Calculated properties

DFT-PBEsol gives orthorhombic Ta2AsP (Imm2) an a-axis lattice constant of 3.351 Å, a b lattice parameter of 3.390 Å, a lattice parameter c of 11.45 Å, a mass per unit volume of 11.94 g/cc, an average nearest-neighbor distance of 2.537 Å and a minimum first-shell coordination distance d_min of Ta of 2.508 Å.

DFT-r2SCAN predicts that Ag2O3 (Pn-3m) has an a-axis lattice constant of 5.022 Å, a mass per unit volume of 6.916 g/cc and an average nearest-neighbor distance of 2.175 Å. Measurements on Ag2O3 (Fdd2) find a density of 7.084 g/cm³.

DFT-PBE predicts that tetragonal Y2CoGa8 intermetallic (P4/mmm) has an a-axis lattice constant of 4.245 Å, a lattice parameter c of 11.15 Å, a mass per unit volume of 6.567 g/cc, an average nearest-neighbor distance of 2.764 Å, a minimum first-shell coordination distance d_min of Ga of 2.485 Å and a longest Ga–neighbour distance in the first coordination sphere of 3.037 Å. In experiments on Y2CoGa8 (P4/mmm), a = 4.226, c = 11.04 Å (Ho2CoGa8 type).

DFT (LDA) gives Ge3Si (P63mc) an a-axis lattice constant of 3.931 Å, a lattice parameter c of 12.88 Å, a mass per unit volume of 4.738 g/cc and an average nearest-neighbor distance of 2.394 Å.